Computed values

IrKSe2 (R-3m, #166) / DFT (r2SCAN) (remark: doubtful) / hole mass (harmonic mean over directions): 0.858 m_e
CuScSrTe3 (P21/m, #11), (010) facet, 8.4 Å film / hybrid DFT (HSE06) / electron affinity: 3.2 eV
AsNi5Te2 (I4/mmm, #139) / r²SCAN+D3(BJ) / formation energy: -0.2 eV/atom
cesium manganese chloride (CsMnCl3) (Pm-3m, #221) / MS-B86bl / largest spin moment on one atom: 4.490 μB
barium orthogermanate (Ba2GeO4) (I4/mmm, #139) / DFT (r2SCAN) / volume: 15 Å³/atom
AuMoV2 (P4/mmm, #123), zinc dopant on a gold site, 1 in 8 / WC (remark: doubtful: it includes the strain energy of another functional's geometry) / substitution energy: 0.1 eV
Ge3O8Ti (P2/m, #10), neutral vacancy on the titanium sublattice, 48-atom cell / r²SCAN+D3(BJ) (remark: doubtful: the moment doesn't fit the electron count, so bands are partly filled on this k-mesh) / net spin moment of the cell: 3.889 μB / largest spin moment on one atom: 0.730 μB
Cd4Hg2S3Se3 (Pmm2, #25), arsenic dopant on a selenium site (site 1 of 3), 1 in 6 / DFT (LDA) / calculated gap between filled and empty levels: 0.000 eV
full-Heusler AlCo2Mn, arsenic dopant on an aluminum site, 1 in 8 / PBEsol+DMFT / largest lasting moment of a d shell in the paramagnet: 3.293 μB / largest instantaneous moment of a d shell: 3.503 μB
Ir2Ga (P2/m), neutral Ir vacancy (next to 2 Ga and 10 Ir), 24-atom cell / DFT (r2SCAN) / mean outward shift of the defect site's first shell of neighbours: -0.024 Å / largest shift of a host atom: 0.157 Å
BaLa4 (I4/mmm, #139), (101) facet, 3.7 Å film / hybrid DFT (HSE06) / calculated band gap: 0.0 eV
AuNi5Te8 (I-4m2, #119), neutral vacancy on the nickel sublattice (6-fold site), 28-atom cell, from the pure elements / DFT (r2SCAN) / formation energy: 1.3 eV
Mg2S4SeZn3 (Imm2, #44) / MACE-MPA-0+D3(BJ) (machine-learned potential) / volume: 21 Å³/atom
ScHfPt4Si2 (Amm2), neutral Hf-on-Pt antisite (site 2 of 2), 32-atom cell, from the pure elements / optB88-vdW (remark: doubtful: it includes the strain energy of another functional's geometry) / formation energy: 1.6 eV
MoO8W2 (Amm2, #38), niobium dopant on a tungsten site (7-fold site), 1 in 6 / r²SCAN+D3(BJ) / substitution energy: -2.4 eV
InMoO4 (P21/c, #14), (001) facet, 7.3 Å film / hybrid DFT (HSE06) / electron affinity: 4.4 eV